Simulation summary

Ba2IrCuO6 (I4/m); r²SCAN+D3(BJ) (remark: not the ground state); density of states within about 0.4 eV of the Fermi energy 0.313 states/eV per atom; spin polarization near the Fermi level 50.81 %; maximum atom-resolved spin moment 1.287 μB
Sc2Zr2Se5S (Pm); r²SCAN; mean separation ⟨d⟩ between selenium and its 4 closest neighbors 2.722 Å; mean separation ⟨d⟩ between sulfur and its 4 closest neighbors 2.607 Å
HfVGaN (P-3m1, No. 164); PBEsol+DMFT; largest lasting magnetic moment of any d shell in the paramagnetic regime 0.223 μB; max. instantaneous d moment 1.827 μB
Ni8In2P (P4/mmm, No. 123), O at the P position (OP), sublattice concentration 1/4; r²SCAN; density of states within about 0.4 eV of the Fermi energy 0.843 states/eV per atom
V2In (I4/mmm), (100) surface, 7.9 Å film; GGA-PBEsol; surface energy γ 2.33 J m-2
GaInAs2 (Pmc21), (110) surface, 7.2 Å film; sX-LDA; computed band gap 1.37 eV; vs experimental value: Ga0.5In0.5As (alloy): band gap = 0.8 eV (polycrystal, 100 K, direct, n = 5e16 to 2.5e18 cm-3, photoconductivity)
Ca4O3F2 (001) (C2/m, No. 12), thickness t = 14.3 Å; r²SCAN; VBM depth below vacuum 5.32 eV
K2Li2SnTe4 (Fmm2); r²SCAN; hole effective mass mh* harmonically averaged over directions 0.656 mₑ
Mg2Ga (0001) (P63/mmc, No. 194), thickness t = 7.2 Å; MS2; surface energy γ 0.64 J m-2
HfZrBiSb, thin film exposing the (11-20) face, about 10 Å thick, with tin in place of the outermost bismuth; HSE; electron work function 3.95 eV
LaTiIr2Ga (I-4m2, No. 119); PET-OMat-S (machine-learned potential); elastic tensor component C44 16.51 GPa; ν_VRH 0.419; isotropic aggregate VP 3.840 km s⁻¹; transverse acoustic velocity vT in polycrystalline form 1.430 km s⁻¹; Debye temperature from elastic constants 179.3 K
CuAl2Se4 (P-42m, No. 111), P at the Se position (PSe), sublattice concentration 1/16; r²SCAN-L; density of states within about 0.4 eV of the Fermi energy 0.464 states/eV per atom
silicon carbide (SiC), two-dimensional (2D) nanosheet; HSE; unit cell dimension a 3.074 Å; distance between the outermost atomic planes 0.000 Å
SrPtH4 (Immm), (001) surface, 10.5 Å film; vdW-DF3-opt1; electron affinity (EA) 4.30 eV
Ca2Cu7Al3 (P2/m), Hg substituting for Al (next to 2 Al and 6 Cu), 1 in 6; HSE12; density of states within about 0.4 eV of the Fermi energy 0.335 states/eV per atom
Rb2AgCoCl6 (10-10) (P-3m1, No. 164), thickness t = 11.8 Å; GGA-PBEsol; VBM depth below vacuum 4.77 eV
ZrMoZn4 (F-43m, No. 216), neutral Zn vacancy (VZn), relative to the pure elements, supercell of 24 atoms; vdW-DF-cx (remark: doubtful: it includes the strain energy of another functional's geometry); ΔEf 1.99 eV
Mn10Ge3Si3 (P-62m, No. 189), neutral N interstitial (N_i), supercell size: 32 atoms; PBEsol+DMFT; largest lasting magnetic moment of any d shell in the paramagnetic regime 2.993 μB; max. instantaneous d moment 3.276 μB
BaFe2B2O7 (R32, No. 155), Ru at the Fe position (RuFe), sublattice concentration 1/6; MGGAC (remark: not the ground state); computed widest band gap in the vicinity of the Fermi level 0.725 eV; computed energy gap between occupied and unoccupied states 0.725 eV
Pt3PdCo2Si6 (Pmm2, No. 25); r²SCAN; Debye temperature from elastic constants 400.7 K
plutonium monophosphide (PuP) (Fm-3m, No. 225); MGGAC; net magnetization 2.45 μB/atom; vs experimental value: saturation moment per atom = 0.385 μB (NaCl type, extrapolated to 0 K)
Zr2Ni2Sb (100) (P4/mbm, No. 127), thickness t = 10.2 Å; HSE; computed band gap 0.00 eV
Pd6InSb (P-6m2), neutral N interstitial, 24-atom cell, from the pure elements; rev-vdW-DF2 (remark: doubtful: it includes the strain energy of another functional's geometry); ΔEf 2.82 eV
Ta2Se (P4/nmm, No. 129), two-dimensional (2D) nanosheet, 1L; r²SCAN+D3(BJ)+SOC (remark: doubtful: it includes the strain energy of another functional's geometry); heat of formation -0.45 eV atom⁻¹